First-principles data

Compound & System & Functional & Remark & Energetically favored charge state across the whole 4H-SiC bandgap [e] \\
\hline
O vacancy near the SiO$_{2}$/4H-SiC(11$\bar{2}$0) interface & a-SiO$_{2}$ side of interface 1, d = 0.6 Å & TASK & one site in one model; shallow levels aren't counted & 0.00 \\